First-principles data

bare Cu(111), surface Cu atom (bonded to 9 Cu, and to N of the adsorbate; 0.2 Å above the adsorbate-free surface's top heavy atom; one of 2 alike) beside the adsorbed product of the step SiH3(NiPr2) → SiH3* + NiPr2*, coverage 1.14 per nm²; r2SCAN ΔSCF on r2SCAN+rVV10 geometries (remark: its lab check passed, but had no case like this; the product may have lower forms); core-level Cu 2p3/2 binding energy (from the Fermi level, calibrated to one measured line) 932.46 eV; core-level Cu 2p3/2 binding-energy shift (relative to the substrate's own line) -0.35 eV; initial-state part of the Cu 2p3/2 shift (relative to the substrate's own line) -0.26 eV; final-state (screening) part of the Cu 2p3/2 shift (relative to the substrate's own line) -0.09 eV